[MACE-MPA-0 (machine-learned potential)] Sn3AlY12 (P4/mmm): elastic stiffness constant C44 = 38.06 GPa, Poisson's ratio from the Hill-averaged bulk and shear moduli = 0.229, isotropic aggregate VP = 3.940 km/s, shear sound speed (polycrystalline) = 2.336 km/s, Debye temperature (elastic) = 252.0 K
[PET-OMat-S (machine-learned potential)] Al4Co5 (I4/mmm): elastic stiffness constant C44 = 109.2 GPa, Poisson's ratio from the Hill-averaged bulk and shear moduli = 0.314, isotropic aggregate VP = 6.092 km/s, shear sound speed (polycrystalline) = 3.173 km/s, Debye temperature (elastic) = 460.0 K
[MACE-MPA-0 (machine-learned potential)] CaGa2GeO6 (R-3): elastic stiffness constant C44 = 29.20 GPa, Poisson's ratio from the Hill-averaged bulk and shear moduli = 0.287, isotropic aggregate VP = 6.161 km/s, shear sound speed (polycrystalline) = 3.369 km/s, Debye temperature (elastic) = 482.6 K
[MACE-MPA-0+D3(BJ) (machine-learned potential)] Mg4CsSbAs2 (P4/mmm): elastic stiffness constant C44 = 12.70 GPa, Poisson's ratio from the Hill-averaged bulk and shear moduli = 0.250, isotropic aggregate VP = 3.615 km/s, shear sound speed (polycrystalline) = 2.087 km/s, Debye temperature (elastic) = 227.9 K
[SevenNet-0 (machine-learned potential)] IrKF6 (R-3m): elastic stiffness constant C44 = 4.65 GPa, Poisson's ratio from the Hill-averaged bulk and shear moduli = 0.403, isotropic aggregate VP = 2.176 km/s, shear sound speed (polycrystalline) = 0.876 km/s, Debye temperature (elastic) = 116.9 K
[MACE-MPA-0 (machine-learned potential)] Cu2Rh4HfSi (P4/mmm): elastic stiffness constant C44 = 109.8 GPa, Poisson's ratio from the Hill-averaged bulk and shear moduli = 0.342, isotropic aggregate VP = 5.370 km/s, shear sound speed (polycrystalline) = 2.631 km/s, Debye temperature (elastic) = 365.4 K
[PET-OMAD-S (machine-learned potential)] CuCaSr4 (P4/mmm): elastic stiffness constant C44 = 10.77 GPa, Poisson's ratio from the Hill-averaged bulk and shear moduli = 0.265, isotropic aggregate VP = 3.022 km/s, shear sound speed (polycrystalline) = 1.710 km/s, Debye temperature (elastic) = 165.1 K
[DFT-LDA] GaNiIrMg (F-43m): elastic stiffness constant C44 = 101.2 GPa, Poisson's ratio from the Hill-averaged bulk and shear moduli = 0.384
[PET-OMat-S (machine-learned potential)] Al5Ga3As3Sb5 (R3m): elastic stiffness constant C44 = 27.80 GPa, Poisson's ratio from the Hill-averaged bulk and shear moduli = 0.250, empirical-model Hv = 4.679 GPa, isotropic aggregate VP = 4.588 km/s, shear sound speed (polycrystalline) = 2.648 km/s, Debye temperature (elastic) = 289.4 K
[PET-OMat-S (machine-learned potential)] HfPdSb (P-62m): elastic stiffness constant C44 = 55.52 GPa, Poisson's ratio from the Hill-averaged bulk and shear moduli = 0.371, isotropic aggregate VP = 3.946 km/s, shear sound speed (polycrystalline) = 1.786 km/s, Debye temperature (elastic) = 221.7 K
[MACE-MPA-0 (machine-learned potential)] BaYCo4P4 (P4/mmm), at 3 GPa: elastic stiffness constant C44 = 64.46 GPa, Poisson's ratio from the Hill-averaged bulk and shear moduli = 0.279, isotropic aggregate VP = 5.379 km/s, shear sound speed (polycrystalline) = 2.976 km/s, Debye temperature (elastic) = 395.6 K
[GGA-PBEsol] RhCoFe4 (F-43m): elastic stiffness constant C44 = 132.0 GPa, largest local magnetic moment (spin contribution) = 1.824 Bohr magnetons, Poisson's ratio from the Hill-averaged bulk and shear moduli = 0.280, isotropic aggregate VP = 6.185 km/s, shear sound speed (polycrystalline) = 3.418 km/s, Debye temperature (elastic) = 504.6 K
[MACE-MPA-0 (machine-learned potential)] Al6Cu2CoIr (P3m1): elastic stiffness constant C44 = 73.48 GPa, Poisson's ratio from the Hill-averaged bulk and shear moduli = 0.261, isotropic aggregate VP = 6.256 km/s, shear sound speed (polycrystalline) = 3.559 km/s, Debye temperature (elastic) = 479.7 K
[MACE-MPA-0 (machine-learned potential)] Pt2PbSi2 (P63/mmc): elastic stiffness constant C44 = 41.06 GPa, Poisson's ratio from the Hill-averaged bulk and shear moduli = 0.385, isotropic aggregate VP = 3.488 km/s, shear sound speed (polycrystalline) = 1.507 km/s, Debye temperature (elastic) = 191.1 K
[BLYP] rock-salt InP (Fm-3m): elastic stiffness constant C44 = 23.99 GPa, Poisson's ratio from the Hill-averaged bulk and shear moduli = 0.276, isotropic aggregate VP = 4.240 km/s, shear sound speed (polycrystalline) = 2.360 km/s, Debye temperature (elastic) = 272.9 K; vs lab value: InP (F-43m): longitudinal speed of sound = 5.13 km/s; InP (zincblende, F-43m): Poisson's ratio = 0.369 (300 K, stress and strain within {111} plane; derived from measured elastic constants, ultrasonic wave velocity), transverse speed of sound = 3.103 km/s (300 K, one of two shear modes), Debye temperature = 321 K (0 K)
[MACE-MPA-0 (machine-learned potential)] BeCdSi2As4 (I-4): elastic stiffness constant C44 = 38.04 GPa, Poisson's ratio from the Hill-averaged bulk and shear moduli = 0.313, isotropic aggregate VP = 4.976 km/s, shear sound speed (polycrystalline) = 2.598 km/s, Debye temperature (elastic) = 308.1 K
[PET-OMat-S (machine-learned potential)] PdPt4CrP (P4/mmm): elastic stiffness constant C44 = 50.31 GPa, Poisson's ratio from the Hill-averaged bulk and shear moduli = 0.351, isotropic aggregate VP = 4.203 km/s, shear sound speed (polycrystalline) = 2.014 km/s, Debye temperature (elastic) = 271.8 K
[EAM (force field)] AlPdNi2 (P4/mmm): elastic stiffness constant C44 = 57.72 GPa, Poisson's ratio from the Hill-averaged bulk and shear moduli = 0.341, isotropic aggregate VP = 4.386 km/s, shear sound speed (polycrystalline) = 2.156 km/s, Debye temperature (elastic) = 302.4 K
[SevenNet-l3i5 (machine-learned potential)] Ni2PdCo7 (P3m1): elastic stiffness constant C44 = 59.57 GPa, Poisson's ratio from the Hill-averaged bulk and shear moduli = 0.347, isotropic aggregate VP = 5.795 km/s, shear sound speed (polycrystalline) = 2.806 km/s, Debye temperature (elastic) = 416.3 K
[DFT-LDA] Ge2SnS3 (P-3m1): elastic stiffness constant C44 = 72.17 GPa, Poisson's ratio from the Hill-averaged bulk and shear moduli = 0.227, isotropic aggregate VP = 5.263 km/s, shear sound speed (polycrystalline) = 3.129 km/s, Debye temperature (elastic) = 377.0 K
[r²SCAN] GaMnSc (P4/nmm) (remark: doubtful): elastic stiffness constant C44 = 54.22 GPa, M_orb for the most magnetic atomic species = 0.007 Bohr magnetons, Poisson's ratio from the Hill-averaged bulk and shear moduli = 0.259
[GGA-PBEsol] Ru3V (Pm-3m): elastic stiffness constant C44 = 200.3 GPa, Poisson's ratio from the Hill-averaged bulk and shear moduli = 0.285, isotropic aggregate VP = 6.769 km/s, shear sound speed (polycrystalline) = 3.711 km/s, Debye temperature (elastic) = 520.3 K
[GGA-PBEsol] Al2Mg6Sr (P4/mmm): elastic stiffness constant C44 = 30.83 GPa, Poisson's ratio from the Hill-averaged bulk and shear moduli = 0.271, isotropic aggregate VP = 5.560 km/s, shear sound speed (polycrystalline) = 3.114 km/s, Debye temperature (elastic) = 357.8 K
[r²SCAN] SnIn4Sb2Se (I-42m): elastic stiffness constant C44 = 26.10 GPa, Poisson's ratio from the Hill-averaged bulk and shear moduli = 0.294, isotropic aggregate VP = 3.538 km/s, shear sound speed (polycrystalline) = 1.912 km/s, Debye temperature (elastic) = 195.6 K